First-principles data

orthorhombic CsLi4AlAs2S (Ibam)
functional: r2SCAN+rVV10
calculated band gap: 1.88 eV